Calculated properties

| crystal | symmetry | measured | method | result |
|---|---|---|---|---|
| trigonal BaSrCd₂Zn₂ | #164 | - | PET-OMAD-S (machine-learned potential) | elastic constant C44 12.01 GPa; Poisson's ratio (Hill average) 0.323; longitudinal speed of sound in a polycrystal 2.938 km/s; transverse speed of sound in a polycrystal 1.504 km/s; elastic Debye temperature 166.2 K |
| SrCdWMoO8 | I-4 | - | PET-OMat-S (machine-learned potential) | elastic constant C44 13.96 GPa; Poisson's ratio (Hill average) 0.374; longitudinal speed of sound in a polycrystal 4.093 km/s; transverse speed of sound in a polycrystal 1.836 km/s; elastic Debye temperature 255.1 K |
| tetragonal Cs₂Mg₂PAs | #99 | - | PET-OMAD-S (machine-learned potential) | elastic constant C44 13.15 GPa; Poisson's ratio (Hill average) 0.201; longitudinal speed of sound in a polycrystal 3.314 km/s; transverse speed of sound in a polycrystal 2.027 km/s; elastic Debye temperature 216.9 K |
| tetragonal Nb₃Ru₄Cu | #139 | - | SevenNet-l3i5 (machine-learned potential) | elastic constant C44 62.62 GPa; Poisson's ratio (Hill average) 0.409; longitudinal speed of sound in a polycrystal 5.376 km/s; transverse speed of sound in a polycrystal 2.111 km/s; elastic Debye temperature 286.5 K |
| TiIr2Ga | I4/mmm | - | PET-OMat-S (machine-learned potential) | elastic constant C44 95.95 GPa; Poisson's ratio (Hill average) 0.329; longitudinal speed of sound in a polycrystal 4.898 km/s; transverse speed of sound in a polycrystal 2.473 km/s; elastic Debye temperature 337.5 K |
| Ru2CoAl3 | P4/mmm | - | PET-OMat-S (machine-learned potential) | elastic constant C44 120.5 GPa; Poisson's ratio (Hill average) 0.272; longitudinal speed of sound in a polycrystal 6.597 km/s; transverse speed of sound in a polycrystal 3.692 km/s; elastic Debye temperature 520.6 K |
| tetragonal AgGaSe₂ (AGSe) | #115 | AgGaSe2 (chalcopyrite, I-42d): Debye temperature 156 K | PBEsol | elastic constant C44 24.12 GPa; Poisson's ratio (Hill average) 0.363; longitudinal speed of sound in a polycrystal 3.837 km/s; transverse speed of sound in a polycrystal 1.780 km/s; elastic Debye temperature 206.0 K |
| tetragonal CsNaCdSnS₄ | #82 | - | PET-OMAD-S (machine-learned potential) | elastic constant C44 10.91 GPa; Poisson's ratio (Hill average) 0.320; longitudinal speed of sound in a polycrystal 3.297 km/s; transverse speed of sound in a polycrystal 1.698 km/s; elastic Debye temperature 186.0 K |
| MgGeS3 | R-3 | - | MACE-MPA-0 (machine-learned potential) | elastic constant C44 18.44 GPa; Poisson's ratio (Hill average) 0.345; longitudinal speed of sound in a polycrystal 5.542 km/s; transverse speed of sound in a polycrystal 2.697 km/s; elastic Debye temperature 336.0 K |
| hexagonal SrPdSb | #187 | - | MACE-MPA-0 (machine-learned potential) | elastic constant C44 26.84 GPa; Poisson's ratio (Hill average) 0.290; longitudinal speed of sound in a polycrystal 3.544 km/s; transverse speed of sound in a polycrystal 1.929 km/s; elastic Debye temperature 212.8 K |
| rhombohedral In₄P₃Sb | #160 | - | PET-OMat-S (machine-learned potential) | elastic constant C44 15.87 GPa; Poisson's ratio (Hill average) 0.309; Vickers hardness (empirical estimate) 3.274 GPa; longitudinal speed of sound in a polycrystal 4.018 km/s; transverse speed of sound in a polycrystal 2.112 km/s; elastic Debye temperature 229.4 K |
| SrCaS2 | R-3m | - | MACE-MPA-0 (machine-learned potential) | elastic constant C44 41.38 GPa; Poisson's ratio (Hill average) 0.230; longitudinal speed of sound in a polycrystal 5.712 km/s; transverse speed of sound in a polycrystal 3.384 km/s; elastic Debye temperature 378.8 K |